Calculated properties

Task: estimate the DFT-r2SCAN result for Ti4MoAl [P4/mmm] (on the lattice of V4MoAl).
Answer: mean nearest-neighbour distance 2.611 angstrom and average Ti-site bond length (14 nearest neighbors) 2.800 angstrom

Q: What does DFT-r2SCAN give for Cd1 Li2 Rb2 Se4 Zn1 [C222, no. 21] (on the lattice of Rb2Li2MgZnSe4)?
A: The mean nearest-neighbour distance is 2.745 angstrom and the average Cd-site bond length (4 nearest neighbors) is 2.668 angstrom.

Task: estimate the DFT-r2SCAN result for Hf1 Ta2 W3 [P-3m1, no. 164] (on the lattice of TiTa2W3).
Answer: mean nearest-neighbour distance 2.725 angstrom and average Hf-site bond length (8 nearest neighbors) 2.788 angstrom

Task: estimate the DFT-r2SCAN result for Ga1 La1 Zn1 [C2/m, no. 12] (on the lattice of LaGaAl).
Answer: mean nearest-neighbour distance 2.776 angstrom and average Zn-site bond length (4 nearest neighbors) 2.609 angstrom

Q: What does DFT-r2SCAN give for Cd1 Hf1 In2 O6 [R3, no. 146] (on the lattice of CdIn2GeO6)?
A: The mean nearest-neighbour distance is 2.054 angstrom and the average Hf-site bond length (6 nearest neighbors) is 2.070 angstrom.

Task: estimate the DFT-r2SCAN result for As2 Ba2 Cu1 Ni1 [P-6m2, no. 187] (on the lattice of Ba2NiAuAs2).
Answer: mean nearest-neighbour distance 2.821 angstrom and average Cu-site bond length (3 nearest neighbors) 2.519 angstrom

Q: What does DFT-r2SCAN give for As3 B2 Ga4 Sb3 [P3m1, no. 156] (+1.5% biaxial strain in the (0001) plane, other dimensions held)?
A: The mean nearest-neighbour distance is 2.382 angstrom, the min. As–1NN distance is 2.067 angstrom and the largest As–ligand distance in the first coordination shell is 2.446 angstrom.

Q: What does DFT-r2SCAN give for TiCuZnAl [Pmmm] (on the lattice of TiAuZnAl)?
A: The mean nearest-neighbour distance is 2.788 angstrom and the average Cu-site bond length (12 nearest neighbors) is 2.804 angstrom.

Task: estimate the DFT-PBEsol result for Ba1 Mg1 N2 Rh2 [P4/mmm, no. 123] (on the lattice of CaMgRh2N2).
Answer: mean nearest-neighbour distance 2.043 angstrom and average Ba-site bond length (4 nearest neighbors) 2.372 angstrom

Task: estimate the DFT-r2SCAN result for Au3 B2 Y1 [P6/mmm, no. 191] (on the lattice of YIr3B2).
Answer: mean nearest-neighbour distance 2.366 angstrom and average Au-site bond length (4 nearest neighbors) 2.215 angstrom

Q: What does r²SCAN+D3(BJ) give for Bi2 O4 Sr1 [C2/m, no. 12] (+2% uniaxial strain along [001], other dimensions held)?
A: The mean nearest-neighbour distance is 2.128 angstrom, the min. Bi–1NN distance is 2.009 angstrom and the largest Bi–ligand distance in the first coordination shell is 2.277 angstrom.

Q: What does DFT-r2SCAN give for C2 Si1 Ti1 [R3m, no. 160] (+2% biaxial strain in the (0001) plane, other dimensions held)?
A: The mean nearest-neighbour distance is 1.955 angstrom, the min. Si–1NN distance is 1.894 angstrom and the largest Si–ligand distance in the first coordination shell is 1.972 angstrom.

Q: What does DFT-r2SCAN give for ferroelectric LiNbO3 [R3c] (+2.4% shear strain between [0001] and [1-100])?
A: The mean nearest-neighbour distance is 1.904 angstrom, the min. Nb–1NN distance is 1.862 angstrom and the largest Nb–ligand distance in the first coordination shell is 2.185 angstrom.

Q: What does DFT-r2SCAN give for As3 Ga3 In1 Sb1 [Pm, no. 6] (on the lattice of InGa3P3Sb)?
A: The mean nearest-neighbour distance is 2.440 angstrom and the average As-site bond length (4 nearest neighbors) is 2.464 angstrom.

Q: What does DFT-r2SCAN give for wurtzite BeO (+5.4% shear strain between [0001] and [1-100])?
A: The mean nearest-neighbour distance is 1.632 angstrom, the min. Be–1NN distance is 1.629 angstrom and the largest Be–ligand distance in the first coordination shell is 1.667 angstrom.

Q: What does DFT-r2SCAN give for Ca1 O4 Rb2 Th1 [P2/m, no. 10] (+3.6% biaxial strain in the (010) plane, other dimensions held)?
A: The mean nearest-neighbour distance is 2.529 angstrom, the min. Th–1NN distance is 2.307 angstrom and the largest Th–ligand distance in the first coordination shell is 2.398 angstrom.

Q: What does DFT-r2SCAN give for Ge1 Zr3 [Pm-3m, no. 221] (on the lattice of Ti3Ge)?
A: The mean nearest-neighbour distance is 2.826 angstrom and the average Zr-site bond length (12 nearest neighbors) is 2.826 angstrom.

Q: What does rVV10 give for Pt1 S1 Te3 Ti1 [P3m1, no. 156] (on the lattice of PtPdTe3S)?
A: The mean nearest-neighbour distance is 2.669 angstrom and the average Ti-site bond length (6 nearest neighbors) is 2.693 angstrom.

Q: What does DFT-r2SCAN give for F6 Li1 Rb1 Zn1 [P312, no. 149] (on the lattice of RbLiHgF6) (remark: doubtful: two programs disagree under PBEsol)?
A: The mean nearest-neighbour distance is 2.029 angstrom and the average Zn-site bond length (6 nearest neighbors) is 1.898 angstrom.

Q: What does DFT-r2SCAN give for Bi2 Sc3 Se1 [Immm, no. 71] (on the lattice of Sc3Sb2Se)?
A: The mean nearest-neighbour distance is 2.820 angstrom and the average Bi-site bond length (6 nearest neighbors) is 2.921 angstrom.

Task: estimate the DFT-r2SCAN result for Br6 In2 Na1 Y1 [R3, no. 146] (+5.4% shear strain between [0001] and [11-20]).
Answer: mean nearest-neighbour distance 2.888 angstrom, min. Br–1NN distance 2.766 angstrom and largest Br–ligand distance in the first coordination shell 3.491 angstrom

Q: What does DFT-HSE06 give for Cu2 Rb1 S4 V1 [Ama2, no. 40] (+4.5% shear strain between [100] and [010])?
A: The mean nearest-neighbour distance is 2.355 angstrom and the min. Rb–1NN distance is 3.452 angstrom.

Q: What does DFT-r2SCAN give for Zr2AgAl [I4/mmm] (on the lattice of Zr2ZnAl)?
A: The mean nearest-neighbour distance is 2.950 angstrom and the average Ag-site bond length (12 nearest neighbors) is 2.988 angstrom.

Task: estimate the DFT-r2SCAN result for Cu1 Rb5 Sb2 [R-3m, no. 166] (on the lattice of K5CuSb2).
Answer: mean nearest-neighbour distance 3.142 angstrom and d_avg (Rb site to first-shell neighbours) 3.810 angstrom

Q: What does DFT-r2SCAN give for Cu1 Y3 Zn2 [P-3m1, no. 164] (on the lattice of Y3AuZn2)?
A: The mean nearest-neighbour distance is 3.076 angstrom and the average Cu-site bond length (8 nearest neighbors) is 3.082 angstrom.

Q: What does DFT-r2SCAN give for Al5 In1 N4 Sb2 [R3, no. 146] (on the lattice of InAl5N4As2)?
A: The mean nearest-neighbour distance is 1.962 angstrom and the average Sb-site bond length (4 nearest neighbors) is 2.507 angstrom.

Q: What does DFT-r2SCAN give for H4 I1 N1 [Imm2, no. 44] (on the lattice of NH4At)?
A: The mean nearest-neighbour distance is 1.286 angstrom and the average I-site bond length (4 nearest neighbors) is 2.738 angstrom.

Task: estimate the DFT-r2SCAN result for Mo5 Ta1 [P2/m, no. 10] (+2% uniaxial strain along [100], other dimensions held).
Answer: mean nearest-neighbour distance 2.739 angstrom, min. Ta–1NN distance 2.758 angstrom and largest Ta–ligand distance in the first coordination shell 2.795 angstrom

Q: What does DFT-r2SCAN give for Ca1 O1 S3 Sb2 [Cm, no. 8] (on the lattice of CaIn2S3O)?
A: The mean nearest-neighbour distance is 2.390 angstrom and the d_avg (Sb site to first-shell neighbours) is 2.502 angstrom.

Task: estimate the DFT-r2SCAN result for CaAg3Ge [P4mm] (on the lattice of CaPd3Ge).
Answer: mean nearest-neighbour distance 2.578 angstrom and d_avg (Ag site to first-shell neighbours) 2.720 angstrom

Task: estimate the DFT-r2SCAN result for Mo1 Ni1 Pt1 Ti1 [Pmmm, no. 47] (on the lattice of VMoPtNi).
Answer: mean nearest-neighbour distance 2.608 angstrom and average Ti-site bond length (12 nearest neighbors) 2.672 angstrom

Task: estimate the DFT-r2SCAN result for Ge1 P4 Sn1 Zn2 [I-4, no. 82] (+2.4% shear strain between [100] and [001]).
Answer: mean nearest-neighbour distance 2.368 angstrom, min. P–1NN distance 2.335 angstrom and largest P–ligand distance in the first coordination shell 2.517 angstrom